Calculated properties

When GeSb4Se4 (P-3m1) is calculated with r²SCAN+D4, the density is 5.79 g/cm³ and the states at Fermi level is 0.008 per eV per atom. When rock-salt InN is calculated with r2SCAN meta-GGA, the shear modulus is 110 GPa and the Young's modulus is 275 GPa. We ran r2SCAN meta-GGA on BaGeO2 (R-3m) and found that its volume is 21 Å³ per atom. We ran HSE06 hybrid DFT on TlMg2OsO6 (P-1) and found that its calculated least direct gap is 1.39 eV and its density is 7.47 g/cm³. We ran r2SCAN meta-GGA on Cu2ScGaS4 (I-4) and found that its bulk modulus is 80 GPa. When GaHf3N5 (C2/m) is calculated with r2SCAN meta-GGA, the energy of formation is -1.5 eV per atom. When HgZnF4 (Cmc2_1) is calculated with GW (G0W0@HSE06), the calculated band gap is 5.6 eV. When NiCuAg3 (P4/nmm) is calculated with r2SCAN meta-GGA, the volume is 15 Å³ per atom. We ran r2SCAN meta-GGA on Tm2S3 (Pnma) and found that its shear modulus is 48 GPa and its Young's modulus is 123 GPa. When CaMgBe4P4 (P2/m) is calculated with AFQMC on cohesion (with the RPA's size correction), the cohesive energy by AFQMC is 3.88 eV per atom and the share of the cohesive energy that comes from correlation is 37 %. We ran DFT (PBEsol) on TiFeAl (Cmcm) and found that its shear modulus is 71 GPa and its Young's modulus is 185 GPa. We ran r2SCAN meta-GGA on RbNaCoMnSe3 (C2/m) and found that its calculated least direct gap is 1.40 eV. When Nb2Se (C2/m) is calculated with the RPA on the bulk modulus (on r²SCAN's orbitals), the bulk modulus by the RPA is 131 GPa. When MgNiPd2 (P4/mmm) is calculated with r2SCAN meta-GGA, the volume is 14 Å³ per atom. When Ta2O2N (P6_3/m) is calculated with r2SCAN meta-GGA, the volume is 12 Å³ per atom. When Al2Ti3O5 (P1) is calculated with r²SCAN+U, the volume is 10 Å³ per atom.